LDA gives BeCu3O4 [P3m1] (remark: doubtful: it includes the strain energy of another functional's geometry) an E_form of -1.27 eV/atom.

MACE-MPA-0 (machine-learned potential) gives GaVC2 (gallium vanadium carbide) [R3m, rhombohedral] an E_form of 0.29 eV/atom.

PBEsol predicts that K2TeBrF6 [Fm-3m] has an E_form of -1.95 eV/atom.

PBEsol gives Te2MoO9 [P-3m1, trigonal] (remark: doubtful) an E_form of -1.19 eV/atom.

PBEsol predicts that Cu2MnPtS4 (copper manganese platinum sulfide) [I-42m, tetragonal] has an E_form of -0.29 eV/atom.

revPBE gives ordered MgS0.75Te0.25 [Cm, monoclinic] an E_form of -1.21 eV/atom.

MACE-MPA-0 (machine-learned potential) gives Zr4Cr3N7 (zirconium chromium nitride) [C2/m, monoclinic] an E_form of -1.13 eV/atom.

MACE-MPA-0 (machine-learned potential) gives FeBC [P-6m2, hexagonal] an E_form of 0.23 eV/atom.

r2SCAN predicts that GdRu2Pb2 intermetallic [I4/mmm, tetragonal] has an E_form of 0.09 eV/atom.

r2SCAN+rVV10 gives AuPdSn2 intermetallic [P-3m1, trigonal] (remark: doubtful: it includes the strain energy of another functional's geometry) an E_form of -0.36 eV/atom.

PBE predicts that ordered Zr0.5Ti0.5Ge [Cmmm, orthorhombic] has an E_form of -0.52 eV/atom.

PBE predicts that In3AgSn intermetallic [Cm, monoclinic] has an E_form of 0.04 eV/atom.

RPBE predicts that ordered Hf0.25Zr0.75N [P-3m1, trigonal] (P-3m1 ordering, 12% unlike pairs) has an E_form of -1.72 eV/atom.

PBE gives Nd3MnGa10 intermetallic [Pmmm, orthorhombic] an E_form of -0.48 eV/atom.

MACE-MPA-0 (machine-learned potential) predicts that GaAl2N3 (gallium aluminum nitride) [Cm, monoclinic] (Cm ordering, 50% unlike pairs) has an E_form of -1.15 eV/atom.

SevenNet-0 (machine-learned potential) predicts that MnHgSeTe [P3m1, trigonal] (remark: not the ground state) has an E_form of -0.20 eV/atom.

PET-OMat-S (machine-learned potential) gives Hf2SSeTe2 [P3m1, trigonal] (P3m1 ordering, 30% unlike pairs) (remark: doubtful: it includes the strain energy of another functional's geometry) an E_form of -1.11 eV/atom.

PBE gives TiMoCo4 intermetallic [P-6m2, hexagonal] an E_form of -0.13 eV/atom.

PBEsol predicts that ordered HgS0.5Te0.5 [P3m1, trigonal] has an E_form of -0.15 eV/atom.

LDA predicts that LuGaO3 (lutetium gallium oxide) [P63/mmc, hexagonal] has an E_form of -3.02 eV/atom.

PBE gives IrIn6Si2O8 [Fm-3m] an E_form of -1.57 eV/atom.

MS2 gives Mg2HgSe2S [Cmc21, orthorhombic] (remark: doubtful: it includes the strain energy of another functional's geometry) an E_form of -0.99 eV/atom.

PBEsol gives Pb2ZrTiO6 (lead zirconium titanium oxide) [Amm2, orthorhombic] an E_form of -2.44 eV/atom.

PBE predicts that Pb2SnTiO6 [P4/mmm] has an E_form of -1.79 eV/atom.